r²SCAN+rVV10 gives Ga<sub>3</sub>Ru<sub>4</sub>Ta (#139) a bulk modulus of 251 GPa.
DD-r²SCANH with spin-orbit coupling predicts that Ca4ZnO5 (R-3m) has an excess of the least direct gap over the band gap by DD-r2SCANH of 0.07 eV.
DFT (r2SCAN) gives F in an interstitial position in Ruddlesden-Popper ZrBa<sub>2</sub>O<sub>4</sub> (#139) a binding energy of one added F atom of 1.97 eV, a volume that one added F atom takes up of 9.5 Å³ and a change of the cell's net moment with one F atom added of 1 μB.
hybrid DFT (HSE06) gives chalcopyrite CdGeP<sub>2</sub> (#122) a calculated band gap of 1.74 eV. As measured, it has a band gap of 1.72 eV (chalcopyrite, 298 K, direct).
DFT (r2SCAN) gives BiLuSr<sub>2</sub>O<sub>6</sub> (#14) a calculated band gap of 2.47 eV.
DFT (r2SCAN) predicts that Cu2SnTeS2 (Cmc21) has a formation energy of -0.31 eV per atom.
r²SCAN+rVV10 predicts that BN (#187) has a density of 2.34 g/cm³ and a cohesive energy of 6.96 eV/atom. As measured, BN (phase not stated) has a density of 2.27 g/cm³ (theoretical density) and a cohesive energy of 6.68 eV per atom (bulk 3D crystal).
RPBE predicts that a (010)-oriented Ir<sub>5</sub>La<sub>2</sub>B<sub>4</sub> surface (#69) (remark: on (010), next to Ir and La) has a barrier to splitting adsorbed N2 in RPBE of 1.38 eV, an energy of N2's fragments side by side in RPBE of -1.31 eV and a transition-state energy for splitting N2 in RPBE of 0.199 eV.